Simulation summary

ordered Sr0.5Ca0.5F2 (P4/mmm, tetragonal), neutral Ca-site vacancy, 48-atom supercell, referenced to the pure elements by SevenNet-0 (machine-learned potential) → defect formation enthalpy ΔHf 11.96 eV
ordered In0.5Ga0.5Te (R-3m, rhombohedral), neutral Te-site vacancy, 28-atom supercell, referenced to the pure elements by PET-OMAD-S (machine-learned potential) → defect formation enthalpy ΔHf 1.65 eV
Hf3ZrC4 (Pmmm), neutral Hf-on-Zr antisite, 32-atom cell, from the pure elements by PET-OMAD-S (machine-learned potential) → defect formation enthalpy ΔHf -0.17 eV
TaMoSe2Te2 (P-6m2, hexagonal), neutral antisite Mo on the Ta sublattice, 24-atom supercell, referenced to the pure elements by vdW-DF-C09 (remark: doubtful: it includes the strain energy of another functional's geometry) → defect formation enthalpy ΔHf -0.08 eV
ordered GaSe0.75S0.25 (R3m, rhombohedral), neutral Ga-site vacancy (site 3 of 4), 32-atom supercell, referenced to the pure elements by PET-OMat-S+D3(BJ) (machine-learned potential) → defect formation enthalpy ΔHf 2.56 eV
ordered In0.4Ga0.4Al0.2As (R3m, rhombohedral), neutral antisite Ga on the In sublattice (site 1 of 2), 40-atom supercell, referenced to the pure elements by MACE-MPA-0 (machine-learned potential) → defect formation enthalpy ΔHf -0.32 eV
ordered In0.8Ga0.2As0.4Sb0.6 (Cm, monoclinic), neutral antisite Ga on the Sb sublattice (site 3 of 3), 30-atom supercell, referenced to the pure elements by PBEsol (remark: doubtful) → defect formation enthalpy ΔHf 1.12 eV
indium(III) nitride, neutral C at an interstitial site, 36-atom supercell, In-rich conditions by r2SCAN → defect formation enthalpy ΔHf 4.30 eV
NbW3S8 (Pmm2, orthorhombic), neutral W-site vacancy (site 2 of 3), 24-atom supercell, referenced to the pure elements by r2SCAN (remark: doubtful: it includes the strain energy of another functional's geometry) → defect formation enthalpy ΔHf 5.36 eV
YScN2 (Cm, monoclinic), neutral antisite Sc on the Y sublattice (site 3 of 3), 36-atom supercell, referenced to the pure elements by PBEsol → defect formation enthalpy ΔHf -0.36 eV
TiZrPTe2, neutral Te-site vacancy (next to 1 Ti and 2 Zr) in a sheet, 20-atom supercell, referenced to the pure elements by PBE → defect formation enthalpy ΔHf 1.90 eV
ordered GaP0.5As0.5 (P2, monoclinic), neutral Ga-site vacancy (site 4 of 4), 32-atom supercell, referenced to the pure elements by SevenNet-l3i5 (machine-learned potential) → defect formation enthalpy ΔHf 2.59 eV
zinc tungsten oxide (P2/c, monoclinic), neutral W interstitial, 24-atom supercell, referenced to the pure elements by PBEsol → defect formation enthalpy ΔHf 3.57 eV
LaOs4As12 (Im-3), neutral As vacancy, 34-atom cell, from the pure elements by PET-MAD-S 1.6 (machine-learned potential) → defect formation enthalpy ΔHf 3.04 eV
InGa2P3 (P3m1, trigonal), neutral Ga interstitial, 24-atom supercell, referenced to the pure elements by PBEsol (remark: doubtful) → defect formation enthalpy ΔHf 2.77 eV
ordered Cd0.5Hg0.5S0.5Se0.5 (R3m, rhombohedral), neutral S-site vacancy, -3% biaxial strain in the (0001) plane of the ordered structure, 28-atom supercell, referenced to the pure elements by PET-OMat-S (machine-learned potential) → defect formation enthalpy ΔHf 1.02 eV